{"compound": "CH2(ads) on clean Co(0001)", "system": "adsorbed without dissociation, 1.19/nm²", "method": "rev-vdW-DF2", "shortest bond length between an C atom of the adsorbate and an Co atom of the surface [Å]": 1.94}
{"compound": "CCHCHCHCCC adsorbed on Al/Co-terminated CoAl(110)", "method": "rev-vdW-DF2", "closest C(ads)–Co(surf) contact [Å]": 1.83, "closest C(ads)–Al(surf) contact [Å]": 2.05, "maximum C–C bond distance in the adsorbate [Å]": 1.45}